First-principles data

DFT (PBEsol) predicts that scheelite zirconium orthogermanate has an energy of formation of -2.7 eV per atom.
DFT (LDA) gives ordered W0.25Mo0.75Se0.5Te1.5 (Pm, #6) (remark: doubtful: it includes the strain energy of another functional's geometry) an energy of formation of -0.3 eV per atom.
MACE-MPA-0 (machine-learned potential) gives Y2PBr2Cl (P4/mmm, #123) an energy of formation of -1.7 eV per atom.
DFT (LDA) predicts that TiWRu2 (P4/mmm, #123) (remark: doubtful: it includes the strain energy of another functional's geometry) has an energy of formation of -0.3 eV per atom.
DFT (LDA) gives AlGaS3 (R3c, #161) an energy of formation of -1.0 eV per atom.
MACE-MPA-0 (machine-learned potential) predicts that W2MoSi6 (C2/m) has an energy of formation of -0.4 eV per atom.
As measured, SrTiO3 (perovskite, Pm-3m) has a formation enthalpy of -397 kcal/mol (298 K). WC gives tetragonal SrTiO3 (I4/mcm) (remark: doubtful: it includes the strain energy of another functional's geometry) an energy of formation of -3.3 eV per atom.
DFT (r2SCAN) gives ordered Hf0.5Zr0.5O2 (P2_1, #4) an energy of formation of -3.8 eV per atom.
DFT (r2SCAN) gives SnPbSi2CGe3 (Pm) an energy of formation of 0.4 eV per atom.
DFT (PBEsol) gives Ta3CN2 (Ama2, #40) an energy of formation of -1.0 eV per atom.
DFT (PBEsol) predicts that W4Co4B2AsP (Pm, #6) has an energy of formation of -0.4 eV per atom.
DFT (PBEsol) gives ordered CdSe0.2Te0.8 (R3m, #160) an energy of formation of -0.4 eV per atom.